Relaxed structures from a DFT study of Al on In's site next to Mo on In's site in In2O3 (Ia-3)

They can include metastable forms and reference structures, such as a clean host or a free molecule. Learned potentials proposed many of the starting structures, and made any amorphous part.

A periodic cell (AlIn62MoO96, charge +3), relaxed in HSE06:
160
Lattice="-10.1395 0 10.1395 -10.1395 0 -10.1395 0 -10.1395 -10.1395" pbc="T T T"
In -10.504 -10.119 -17.759
O -8.977 -9.03 -16.781
O -11.82 -8.89 -16.4
In -10.151 -7.634 -15.581
In -7.607 -9.797 -15.204
O -13.645 -8.957 -14.102
O -11.251 -6.641 -14.072
O -9.032 -8.574 -14.025
O -6.261 -9.023 -13.631
In -9.783 -10.118 -12.681
In -12.673 -7.612 -12.695
In -7.624 -7.613 -12.675
In -10.483 -5.067 -12.688
O -11.34 -9.034 -11.703
O -8.943 -6.172 -11.704
O -14.095 -8.601 -11.342
O -3.945 -8.542 -11.293
O -6.2 -6.648 -11.321
O -11.71 -6.272 -11.285
O -11.259 -3.504 -11.339
O -8.571 -8.943 -11.241
In -10.14 -7.603 -10.478
In -12.673 -9.803 -10.142
In -2.562 -9.728 -10.077
In -7.591 -5.406 -10.142
In -12.673 -4.734 -10.145
In -15.208 -7.605 -9.806
In -5.098 -7.632 -9.782
In -10.139 -2.529 -9.807
O -3.385 -6.103 -9.241
O -6.602 -8.958 -9.009
O -16.77 -8.944 -9.023
O -13.637 -6.275 -9.018
O -8.546 -3.872 -9.04
O -11.709 -1.135 -9.025
O -11.249 -8.603 -8.94
O -8.989 -6.636 -8.945
O -14.083 -3.508 -8.946
O -1.239 -8.408 -8.84
O -14.006 -9.043 -8.576
O -16.406 -6.173 -8.58
O -6.17 -6.193 -8.575
O -11.32 -3.936 -8.578
O -8.957 -1.106 -8.583
O -3.788 -8.789 -8.424
In -15.563 -10.122 -7.593
In -5.387 -10.107 -7.584
In -17.722 -7.611 -7.595
In -12.676 -7.611 -7.594
In -7.605 -7.605 -7.593
In -14.869 -5.067 -7.606
In -9.795 -5.069 -7.609
In -12.672 -2.53 -7.615
In -7.619 -2.525 -7.595
Al -2.46 -7.735 -7.472
In -4.72 -5.084 -7.544
O -1.256 -6.308 -6.816
O -14.018 -1.107 -6.65
O -8.942 -9.025 -6.628
O -11.332 -6.184 -6.606
O -16.434 -3.955 -6.636
O -6.248 -3.954 -6.627
O -3.788 -6.76 -6.453
O -16.337 -8.574 -6.256
O -6.184 -8.553 -6.264
O -9.023 -3.504 -6.273
O -11.261 -1.531 -6.27
O -11.704 -8.951 -6.169
O -14.094 -6.632 -6.239
O -18.737 -6.283 -6.181
O -8.574 -6.262 -6.188
O -13.65 -3.865 -6.186
O -3.478 -3.902 -6.227
O -6.643 -1.193 -6.18
In -10.143 -7.6 -5.401
In -15.218 -2.537 -5.419
In -5.086 -2.523 -5.393
In -7.608 -9.797 -5.064
In -12.686 -5.394 -5.067
In -2.49 -5.45 -5.133
In -17.76 -4.733 -5.078
In -7.597 -4.732 -5.075
In -12.692 -0.333 -5.095
In -5.038 -7.613 -4.773
In -10.116 -2.501 -4.756
In -15.222 -7.607 -4.725
O -16.79 -6.278 -3.965
O -6.626 -6.273 -3.97
O -1.565 -3.886 -3.976
O -8.565 -1.191 -3.956
O -13.655 -8.941 -3.94
O -9.042 -8.566 -3.863
O -11.707 -3.851 -3.933
O -16.295 -3.524 -3.857
O -6.177 -3.512 -3.871
O -14.082 -1.591 -3.859
O -3.949 -1.565 -3.87
O -11.275 -6.615 -3.809
O -3.873 -6.192 -3.597
O -6.266 -9.026 -3.517
O -14.014 -6.152 -3.455
O -19.065 -3.952 -3.509
O -8.929 -3.935 -3.523
O -11.316 -1.08 -3.53
In -12.695 -7.632 -2.56
In -10.438 -5.032 -2.586
In -12.601 -2.465 -2.552
In -9.801 -10.134 -2.527
In -7.607 -7.606 -2.546
In -15.599 -5.122 -2.547
In -5.404 -5.08 -2.549
In -17.728 -2.526 -2.547
In -7.582 -2.525 -2.546
In -2.538 -2.534 -2.525
In -14.88 -0.002 -2.548
In -4.731 -0.008 -2.521
O -3.884 -3.959 -1.571
O -6.262 -1.117 -1.555
O -11.331 -8.932 -1.508
O -9.038 -6.203 -1.537
O -16.395 -1.117 -1.549
O -13.799 -4.171 -1.313
O -6.207 -6.635 -1.206
O -11.295 -3.549 -1.16
O -19.15 -1.571 -1.202
O -9.025 -1.56 -1.226
O -8.577 -8.951 -1.106
O -16.647 -3.881 -1.117
O -6.655 -3.874 -1.103
O -13.64 -1.268 -1.11
O -3.502 -1.157 -1.091
O -11.819 -6.108 -0.975
In -10.104 -7.653 -0.27
In -15.227 -2.49 -0.287
In -5.067 -2.536 -0.333
In -7.612 -5.407 -0.005
Mo -12.679 -4.808 -0.006
In -17.747 -0.341 0.008
In -7.59 -0.343 0.001
In -10.116 -2.492 0.285
O -8.713 -3.896 1.116
O -11.704 -1.27 1.105
O -8.986 -6.66 1.194
O -14.044 -3.555 1.151
O -16.32 -1.563 1.227
O -6.186 -1.562 1.21
O -11.552 -4.179 1.306
O -8.95 -1.117 1.552
In -9.798 -5.157 2.53
In -12.741 -2.478 2.538
In -7.627 -2.531 2.542
In -10.474 -0.003 2.547
O -14.038 -1.113 3.52
O -9.09 -3.542 3.839
O -11.276 -1.592 3.852
O -6.635 -1.19 3.958
In -12.673 -0.343 5.084
In -10.147 -2.54 5.414
O -8.582 -1.198 6.18
O -11.338 -1.097 6.647

A periodic cell (AlIn62MoO96, charge +2, net moment 1 μB), relaxed in HSE06:
160
Lattice="-10.1395 0 10.1395 -10.1395 0 -10.1395 0 -10.1395 -10.1395" pbc="T T T"
In -10.49 -10.133 -17.748
O -8.958 -9.016 -16.779
O -11.714 -8.935 -16.335
In -10.144 -7.591 -15.552
In -7.628 -9.808 -15.245
O -13.644 -8.95 -14.088
O -8.96 -8.571 -14.022
O -11.247 -6.61 -14.011
O -6.126 -9.098 -13.556
In -12.67 -7.615 -12.671
In -7.607 -7.587 -12.656
In -10.512 -5.063 -12.649
O -11.31 -9.013 -11.701
O -8.945 -6.181 -11.691
O -4.137 -8.842 -11.49
O -11.311 -3.389 -11.358
O -8.545 -8.953 -11.26
O -14.085 -8.578 -11.325
O -6.149 -6.664 -11.337
O -11.702 -6.235 -11.249
In -10.135 -7.604 -10.47
In -2.504 -9.871 -10.181
In -12.674 -9.801 -10.132
In -7.601 -5.415 -10.13
In -12.676 -4.711 -10.15
In -15.21 -7.603 -9.8
In -5.101 -7.626 -9.786
In -10.138 -2.527 -9.791
O -3.518 -6.295 -9.062
O -6.645 -8.95 -9.009
O -16.773 -8.941 -9.01
O -1.126 -8.59 -8.969
O -13.647 -6.256 -9.034
O -8.584 -3.876 -9.037
O -14.081 -3.501 -8.985
O -11.72 -1.212 -9.025
O -11.255 -8.581 -8.94
O -9.019 -6.642 -8.94
O -3.872 -9.05 -8.691
O -14.014 -9.033 -8.555
O -16.405 -6.186 -8.574
O -6.269 -6.195 -8.575
O -11.332 -3.957 -8.595
O -8.953 -1.106 -8.581
In -17.749 -7.598 -7.606
In -12.67 -7.602 -7.61
In -7.606 -7.608 -7.587
In -2.532 -7.603 -7.623
In -14.87 -5.069 -7.616
In -9.799 -5.073 -7.61
In -4.727 -5.084 -7.609
In -12.668 -2.543 -7.597
In -7.62 -2.539 -7.629
O -6.279 -3.967 -6.657
O -14.017 -1.111 -6.65
O -8.947 -9.033 -6.628
O -11.334 -6.188 -6.644
O -1.209 -6.166 -6.621
O -16.407 -3.957 -6.638
O -6.178 -8.591 -6.269
O -14.085 -6.633 -6.265
O -3.953 -6.635 -6.275
O -9.027 -3.506 -6.269
O -11.255 -1.56 -6.265
O -11.709 -8.948 -6.161
O -16.337 -8.587 -6.211
O -18.711 -6.269 -6.179
O -8.576 -6.269 -6.184
O -13.65 -3.876 -6.202
O -3.516 -3.86 -6.154
O -6.656 -1.194 -6.215
In -5.123 -2.547 -5.462
In -10.129 -7.605 -5.416
In -15.217 -2.535 -5.414
In -7.626 -9.816 -5.06
In -12.659 -5.398 -5.087
In -17.759 -4.732 -5.069
In -7.607 -4.738 -5.078
In -12.675 -0.341 -5.071
In -2.552 -5.39 -5.033
In -15.189 -7.585 -4.738
In -5.075 -7.614 -4.731
In -10.134 -2.532 -4.732
O -6.626 -6.253 -3.952
O -11.701 -3.87 -3.956
O -13.637 -8.98 -3.903
O -9.056 -8.597 -3.859
O -11.238 -6.617 -3.891
O -16.767 -6.296 -3.943
O -16.354 -3.516 -3.88
O -6.16 -3.487 -3.893
O -14.091 -1.573 -3.883
O -8.538 -1.19 -3.941
O -1.731 -3.801 -3.785
O -4.287 -1.297 -3.785
O -6.281 -9.031 -3.505
O -14.003 -6.207 -3.495
O -3.873 -6.205 -3.497
O -19.133 -3.971 -3.496
O -8.931 -3.949 -3.509
O -11.309 -1.11 -3.501
In -12.627 -7.594 -2.585
In -5.359 -5.042 -2.554
In -7.589 -2.554 -2.552
Mo -4.745 -0.027 -2.58
In -7.61 -7.601 -2.537
In -15.545 -5.066 -2.533
In -10.474 -5.057 -2.535
In -17.765 -2.54 -2.533
In -12.668 -2.528 -2.536
In -14.871 -0.003 -2.535
In -9.772 0.001 -2.531
Al -2.373 -2.612 -2.372
O -3.748 -3.814 -1.713
O -11.38 -9.018 -1.58
O -8.942 -6.171 -1.561
O -14.01 -3.953 -1.566
O -16.413 -1.125 -1.574
O -6.097 -1.031 -1.618
O -3.358 -1.256 -1.338
O -6.169 -6.604 -1.202
O -11.24 -3.498 -1.193
O -19.171 -1.566 -1.195
O -8.939 -1.573 -1.185
O -8.603 -8.947 -1.117
O -11.725 -6.28 -1.129
O -16.777 -3.891 -1.123
O -6.561 -3.835 -1.137
O -13.64 -1.195 -1.114
In -4.985 -2.523 -0.39
In -10.135 -7.595 -0.336
In -15.21 -2.537 -0.344
In -7.585 -5.397 -0.009
In -12.676 -4.725 -0.002
In -17.744 -0.332 -0.005
In -7.612 -0.34 0.036
In -10.131 -2.539 0.348
O -8.56 -3.873 1.106
O -6.172 -1.565 1.135
O -11.708 -1.198 1.145
O -9.025 -6.625 1.197
O -14.094 -3.512 1.209
O -16.317 -1.562 1.193
O -11.337 -3.954 1.566
O -8.952 -1.123 1.577
In -9.799 -5.07 2.537
In -7.607 -2.545 2.537
In -15.549 0 2.541
In -5.41 -0.009 2.524
In -12.675 -2.543 2.551
In -10.487 -0.004 2.552
O -14.016 -1.121 3.598
O -9.052 -3.51 3.892
O -11.27 -1.568 3.933
O -6.647 -1.203 3.948
In -12.642 -0.344 5.104
In -10.211 -2.584 5.461
O -8.669 -1.207 6.187
O -11.526 -1.269 6.784
In -9.848 -0.033 7.615

A periodic cell (AlIn62MoO96, charge +1, net moment 2 μB), relaxed in HSE06:
160
Lattice="-10.1395 0 10.1395 -10.1395 0 -10.1395 0 -10.1395 -10.1395" pbc="T T T"
In -10.532 -10.083 -17.764
O -8.984 -9.025 -16.786
O -11.854 -8.864 -16.469
In -10.182 -7.629 -15.603
In -7.616 -9.797 -15.207
O -13.638 -8.948 -14.081
O -11.253 -6.643 -14.059
O -9.04 -8.575 -14.034
O -6.261 -9.02 -13.634
In -9.798 -10.138 -12.678
In -4.722 -10.123 -12.66
In -12.676 -7.601 -12.678
In -7.611 -7.601 -12.679
In -10.483 -5.068 -12.689
O -11.329 -9.014 -11.707
O -8.946 -6.184 -11.707
O -8.562 -8.943 -11.251
O -14.091 -8.571 -11.332
O -3.906 -8.577 -11.26
O -6.163 -6.639 -11.326
O -11.707 -6.247 -11.276
O -11.259 -3.485 -11.33
In -10.136 -7.602 -10.485
In -12.675 -9.796 -10.14
Mo -2.571 -9.755 -10.075
In -7.592 -5.415 -10.14
In -12.672 -4.712 -10.142
In -15.211 -7.606 -9.797
In -5.025 -7.564 -9.766
In -10.127 -2.527 -9.796
O -11.756 -1.074 -9.071
O -16.786 -8.948 -9.024
O -6.565 -8.942 -9.023
O -13.639 -6.251 -9.028
O -8.568 -3.879 -9.022
O -11.255 -8.567 -8.946
O -1.285 -8.454 -8.909
O -9.003 -6.637 -8.947
O -3.36 -6.372 -8.899
O -14.084 -3.49 -8.947
O -14.022 -9.025 -8.566
O -3.718 -9.02 -8.599
O -16.402 -6.189 -8.575
O -6.222 -6.187 -8.567
O -11.327 -3.896 -8.572
O -8.987 -1.107 -8.576
In -5.402 -10.137 -7.609
In -17.746 -7.601 -7.599
In -12.676 -7.601 -7.607
In -7.594 -7.606 -7.603
Al -2.489 -7.575 -7.607
In -14.869 -5.068 -7.604
In -9.792 -5.063 -7.604
In -4.674 -5.129 -7.571
In -12.684 -2.524 -7.597
In -7.602 -2.539 -7.6
O -1.261 -6.309 -6.794
O -14.028 -1.108 -6.654
O -8.941 -9.022 -6.63
O -11.334 -6.174 -6.64
O -16.411 -3.959 -6.636
O -6.244 -3.975 -6.632
O -3.822 -6.809 -6.357
O -16.344 -8.577 -6.258
O -6.175 -8.581 -6.276
O -14.097 -6.637 -6.262
O -9.027 -3.496 -6.266
O -11.267 -1.521 -6.288
O -11.712 -8.942 -6.183
O -18.753 -6.267 -6.187
O -8.574 -6.266 -6.188
O -13.647 -3.87 -6.188
O -3.494 -3.922 -6.176
O -6.639 -1.197 -6.182
In -10.142 -7.604 -5.413
In -15.221 -2.534 -5.411
In -5.067 -2.549 -5.405
In -7.61 -9.803 -5.063
In -2.505 -5.469 -5.12
In -12.678 -5.412 -5.07
In -17.758 -4.732 -5.074
In -7.601 -4.729 -5.072
In -12.69 -0.306 -5.101
In -5.039 -7.62 -4.758
In -15.219 -7.6 -4.726
In -10.146 -2.521 -4.737
O -16.784 -6.264 -3.956
O -6.622 -6.276 -3.973
O -11.703 -3.873 -3.962
O -1.564 -3.886 -3.968
O -8.573 -1.196 -3.952
O -13.64 -8.942 -3.924
O -9.057 -8.585 -3.851
O -11.264 -6.651 -3.865
O -16.328 -3.507 -3.876
O -6.181 -3.504 -3.872
O -14.093 -1.56 -3.888
O -3.948 -1.562 -3.843
O -6.27 -9.024 -3.511
O -14.023 -6.186 -3.503
O -3.871 -6.18 -3.546
O -19.084 -3.953 -3.502
O -8.943 -3.953 -3.511
O -11.341 -1.101 -3.528
In -12.693 -7.588 -2.524
In -7.615 -7.604 -2.539
In -15.555 -5.064 -2.534
In -10.478 -5.063 -2.539
In -5.406 -5.073 -2.549
In -17.738 -2.533 -2.537
In -12.676 -2.536 -2.538
In -7.604 -2.538 -2.535
In -2.523 -2.529 -2.536
In -14.87 -0.004 -2.533
O -8.956 -6.191 -1.559
O -3.877 -3.909 -1.57
O -16.408 -1.111 -1.556
O -6.233 -1.122 -1.557
O -14.005 -3.974 -1.549
O -11.457 -9.112 -1.378
O -6.186 -6.64 -1.204
O -11.256 -3.514 -1.19
O -19.161 -1.568 -1.192
O -9.013 -1.56 -1.195
O -8.644 -8.942 -1.1
O -11.708 -6.276 -1.125
O -16.773 -3.874 -1.113
O -6.629 -3.881 -1.119
O -13.646 -1.202 -1.113
O -3.451 -1.083 -1.019
In -10.172 -7.583 -0.296
In -15.203 -2.549 -0.332
In -5.079 -2.535 -0.334
In -7.604 -5.414 -0.005
In -12.663 -4.761 0.032
In -17.753 -0.341 0.005
In -7.593 -0.336 0.003
In -10.138 -2.532 0.34
O -8.58 -3.883 1.113
O -11.711 -1.194 1.123
O -9.018 -6.648 1.197
O -14.093 -3.558 1.203
O -16.33 -1.572 1.199
O -6.185 -1.562 1.199
O -11.331 -3.946 1.573
O -8.943 -1.107 1.564
In -9.82 -5.092 2.524
In -12.676 -2.544 2.539
In -7.617 -2.54 2.537
In -15.558 -0.006 2.538
In -10.486 0.001 2.537
O -14.022 -1.139 3.519
O -9.043 -3.517 3.87
O -11.265 -1.563 3.889
O -6.641 -1.195 3.953
In -12.677 -0.338 5.075
In -10.139 -2.536 5.413
O -8.584 -1.196 6.193
O -11.339 -1.091 6.659
In -9.809 -0.01 7.634

A periodic cell (AlIn62MoO96, charge +3), relaxed in DD-r2SCAN (23.2% exact exchange):
160
Lattice="-10.079 0 10.079 -10.079 0 -10.079 0 -10.079 -10.079" pbc="T T T"
In -10.441 -10.057 -17.654
O -8.92 -8.977 -16.682
O -11.749 -8.835 -16.302
In -10.093 -7.589 -15.488
In -7.562 -9.738 -15.114
O -13.562 -8.901 -14.021
O -11.181 -6.601 -13.985
O -8.981 -8.522 -13.94
O -6.227 -8.971 -13.55
In -9.727 -10.059 -12.606
In -12.599 -7.565 -12.619
In -7.578 -7.567 -12.601
In -10.42 -5.037 -12.613
O -11.275 -8.983 -11.635
O -8.887 -6.132 -11.635
O -14.014 -8.549 -11.276
O -6.157 -6.607 -11.258
O -11.188 -3.483 -11.274
O -8.52 -8.889 -11.173
O -3.924 -8.492 -11.229
O -11.64 -6.236 -11.214
In -10.08 -7.558 -10.416
In -12.597 -9.746 -10.082
In -7.546 -5.373 -10.083
In -12.597 -4.706 -10.084
In -2.548 -9.673 -10.018
In -15.117 -7.56 -9.747
In -5.066 -7.585 -9.726
In -10.078 -2.513 -9.749
O -3.357 -6.077 -9.175
O -16.67 -8.889 -8.971
O -6.565 -8.902 -8.96
O -13.556 -6.24 -8.968
O -8.495 -3.845 -8.989
O -11.638 -1.131 -8.974
O -11.18 -8.551 -8.886
O -8.939 -6.596 -8.892
O -14.002 -3.486 -8.89
O -1.231 -8.358 -8.787
O -13.92 -8.993 -8.524
O -6.138 -6.153 -8.527
O -16.31 -6.134 -8.528
O -11.255 -3.916 -8.527
O -8.901 -1.095 -8.53
O -3.767 -8.741 -8.375
In -12.6 -7.566 -7.551
In -7.561 -7.561 -7.551
In -14.78 -5.037 -7.561
In -9.737 -5.039 -7.564
In -12.596 -2.515 -7.57
In -15.468 -10.062 -7.547
In -5.354 -10.047 -7.542
In -17.618 -7.564 -7.549
In -4.693 -5.06 -7.499
In -7.573 -2.51 -7.549
Al -2.448 -7.686 -7.431
O -1.254 -6.267 -6.775
O -8.887 -8.974 -6.59
O -11.266 -6.144 -6.569
O -16.337 -3.935 -6.597
O -6.212 -3.934 -6.591
O -13.932 -1.098 -6.612
O -3.772 -6.722 -6.412
O -16.236 -8.522 -6.22
O -6.146 -8.502 -6.231
O -14.012 -6.592 -6.206
O -3.458 -3.879 -6.191
O -8.972 -3.484 -6.237
O -11.19 -1.523 -6.234
O -11.635 -8.895 -6.131
O -18.628 -6.246 -6.141
O -8.522 -6.227 -6.15
O -13.566 -3.84 -6.145
O -6.603 -1.188 -6.14
In -10.082 -7.555 -5.369
In -15.127 -2.52 -5.388
In -5.054 -2.51 -5.362
In -2.475 -5.416 -5.102
In -12.614 -0.33 -5.065
In -7.563 -9.738 -5.035
In -12.609 -5.363 -5.038
In -17.654 -4.706 -5.048
In -7.553 -4.705 -5.045
In -15.13 -7.562 -4.697
In -5.009 -7.567 -4.747
In -10.057 -2.487 -4.727
O -1.557 -3.86 -3.957
O -13.573 -8.886 -3.92
O -16.688 -6.241 -3.944
O -6.587 -6.238 -3.949
O -11.638 -3.829 -3.908
O -8.514 -1.186 -3.935
O -8.99 -8.514 -3.838
O -11.203 -6.579 -3.788
O -16.194 -3.501 -3.832
O -6.138 -3.492 -3.848
O -14.003 -1.581 -3.836
O -3.929 -1.556 -3.846
O -3.848 -6.151 -3.574
O -6.23 -8.973 -3.496
O -18.95 -3.93 -3.488
O -8.876 -3.916 -3.499
O -11.253 -1.075 -3.507
O -13.926 -6.113 -3.436
In -10.377 -5.008 -2.57
In -9.744 -10.073 -2.511
In -12.617 -7.586 -2.543
In -7.562 -7.561 -2.53
In -15.501 -5.087 -2.532
In -5.371 -5.051 -2.534
In -17.623 -2.511 -2.531
In -12.534 -2.456 -2.539
In -7.537 -2.51 -2.531
In -2.522 -2.519 -2.511
In -14.791 0 -2.534
In -4.704 -0.008 -2.507
O -3.858 -3.938 -1.562
O -11.264 -8.885 -1.499
O -8.981 -6.164 -1.527
O -16.299 -1.106 -1.541
O -6.228 -1.108 -1.547
O -13.725 -4.146 -1.316
O -6.167 -6.596 -1.2
O -19.038 -1.561 -1.196
O -8.978 -1.555 -1.221
O -8.525 -8.894 -1.096
O -16.552 -3.855 -1.108
O -6.615 -3.849 -1.094
O -11.233 -3.536 -1.145
O -13.557 -1.263 -1.101
O -3.481 -1.153 -1.082
O -11.752 -6.081 -0.973
In -10.047 -7.605 -0.268
In -15.138 -2.476 -0.29
In -5.037 -2.522 -0.331
In -7.566 -5.374 -0.004
Mo -12.604 -4.772 -0.003
In -17.64 -0.338 0.008
In -7.546 -0.34 0
In -10.055 -2.478 0.288
O -8.656 -3.87 1.107
O -13.957 -3.542 1.137
O -11.637 -1.264 1.096
O -8.938 -6.619 1.191
O -16.216 -1.557 1.222
O -6.146 -1.553 1.204
O -11.476 -4.149 1.312
O -8.895 -1.107 1.543
In -9.744 -5.122 2.515
In -12.658 -2.468 2.525
In -7.58 -2.517 2.526
In -10.412 -0.002 2.532
O -13.95 -1.107 3.497
O -9.039 -3.519 3.814
O -11.205 -1.582 3.829
O -6.596 -1.185 3.935
In -12.598 -0.34 5.053
In -10.085 -2.522 5.382
O -8.53 -1.192 6.141
O -11.273 -1.087 6.608

A periodic cell (AlIn62MoO96, charge +2, net moment 1 μB), relaxed in DD-r2SCAN (23.2% exact exchange):
160
Lattice="-10.079 0 10.079 -10.079 0 -10.079 0 -10.079 -10.079" pbc="T T T"
In -10.427 -10.073 -17.641
O -8.902 -8.965 -16.679
O -11.644 -8.88 -16.233
In -10.084 -7.547 -15.457
In -7.582 -9.75 -15.151
O -13.562 -8.894 -14.006
O -8.912 -8.519 -13.935
O -11.176 -6.569 -13.923
O -6.099 -9.043 -13.479
In -12.593 -7.568 -12.595
In -7.563 -7.54 -12.582
In -10.449 -5.031 -12.57
O -11.245 -8.962 -11.63
O -8.89 -6.139 -11.621
O -4.113 -8.778 -11.417
O -14.004 -8.526 -11.259
O -6.11 -6.623 -11.273
O -11.244 -3.369 -11.292
O -8.494 -8.896 -11.189
O -11.633 -6.201 -11.178
In -10.074 -7.558 -10.406
In -2.49 -9.81 -10.116
In -12.598 -9.743 -10.071
In -7.554 -5.381 -10.069
In -12.602 -4.683 -10.089
In -15.12 -7.559 -9.741
In -5.068 -7.579 -9.73
In -10.077 -2.513 -9.732
O -16.674 -8.886 -8.959
O -6.604 -8.894 -8.958
O -3.495 -6.259 -9.01
O -13.566 -6.221 -8.983
O -8.531 -3.85 -8.985
O -11.651 -1.207 -8.973
O -11.184 -8.528 -8.882
O -1.117 -8.538 -8.912
O -8.967 -6.602 -8.883
O -13.999 -3.48 -8.927
O -3.847 -8.999 -8.633
O -13.928 -8.981 -8.503
O -6.232 -6.155 -8.523
O -16.309 -6.146 -8.521
O -11.266 -3.937 -8.543
O -8.898 -1.097 -8.529
In -17.643 -7.553 -7.56
In -12.594 -7.555 -7.565
In -2.518 -7.558 -7.575
In -4.699 -5.053 -7.562
In -14.783 -5.037 -7.569
In -9.74 -5.042 -7.564
In -7.573 -2.523 -7.581
In -7.56 -7.562 -7.541
In -12.592 -2.529 -7.55
O -8.892 -8.98 -6.587
O -11.268 -6.147 -6.603
O -1.205 -6.126 -6.581
O -16.312 -3.935 -6.598
O -6.242 -3.945 -6.616
O -13.93 -1.102 -6.609
O -16.237 -8.535 -6.178
O -6.139 -8.539 -6.232
O -14.004 -6.592 -6.23
O -3.933 -6.595 -6.237
O -13.569 -3.851 -6.16
O -8.975 -3.483 -6.232
O -11.184 -1.551 -6.228
O -6.616 -1.189 -6.171
O -11.641 -8.891 -6.119
O -18.6 -6.232 -6.14
O -8.524 -6.233 -6.142
O -3.494 -3.834 -6.115
In -10.07 -7.558 -5.381
In -15.127 -2.519 -5.38
In -5.089 -2.532 -5.426
In -12.584 -5.365 -5.054
In -7.581 -9.758 -5.028
In -2.536 -5.357 -5.003
In -17.654 -4.703 -5.038
In -7.561 -4.709 -5.045
In -12.599 -0.338 -5.039
In -5.045 -7.568 -4.701
In -15.1 -7.537 -4.712
In -10.073 -2.516 -4.702
O -13.56 -8.923 -3.883
O -11.172 -6.579 -3.863
O -16.669 -6.258 -3.924
O -6.586 -6.218 -3.929
O -11.632 -3.844 -3.934
O -16.255 -3.492 -3.854
O -6.121 -3.466 -3.864
O -14.01 -1.563 -3.855
O -8.487 -1.184 -3.917
O -9.006 -8.544 -3.833
O -1.722 -3.775 -3.765
O -4.254 -1.3 -3.763
O -6.246 -8.98 -3.483
O -13.92 -6.167 -3.474
O -3.847 -6.165 -3.473
O -19.017 -3.949 -3.475
O -8.877 -3.928 -3.485
O -11.245 -1.099 -3.479
In -12.558 -7.547 -2.563
Mo -4.717 -0.027 -2.565
In -7.565 -7.556 -2.52
In -15.453 -5.033 -2.518
In -10.412 -5.027 -2.519
In -5.327 -5.013 -2.535
In -17.66 -2.523 -2.519
In -12.593 -2.512 -2.519
In -7.544 -2.539 -2.532
In -14.783 -0.003 -2.519
In -9.716 0.001 -2.514
Al -2.363 -2.595 -2.361
O -3.727 -3.791 -1.701
O -11.317 -8.966 -1.571
O -8.887 -6.131 -1.551
O -13.925 -3.932 -1.557
O -16.318 -1.114 -1.564
O -6.07 -1.024 -1.604
O -3.342 -1.247 -1.324
O -6.13 -6.565 -1.196
O -11.171 -3.475 -1.187
O -19.062 -1.557 -1.19
O -8.89 -1.562 -1.178
O -8.553 -8.892 -1.108
O -11.656 -6.243 -1.117
O -16.678 -3.864 -1.113
O -6.524 -3.811 -1.123
O -13.559 -1.19 -1.103
In -4.957 -2.507 -0.382
In -10.076 -7.549 -0.333
In -15.12 -2.521 -0.341
In -7.54 -5.364 -0.008
In -12.6 -4.696 0
In -17.639 -0.33 -0.004
In -7.566 -0.336 0.036
In -10.071 -2.522 0.346
O -8.51 -3.847 1.098
O -6.132 -1.555 1.133
O -11.638 -1.192 1.135
O -8.975 -6.586 1.192
O -14.013 -3.49 1.205
O -16.217 -1.552 1.189
O -11.272 -3.932 1.558
O -8.896 -1.112 1.57
In -9.742 -5.039 2.522
In -12.6 -2.525 2.536
In -7.562 -2.528 2.523
In -15.455 0 2.527
In -10.423 -0.003 2.538
In -5.376 -0.008 2.512
O -13.93 -1.11 3.575
O -9.001 -3.487 3.867
O -11.2 -1.557 3.907
O -6.607 -1.196 3.928
In -12.567 -0.342 5.074
In -10.151 -2.569 5.427
O -8.618 -1.201 6.147
O -11.46 -1.255 6.745
In -9.793 -0.032 7.569
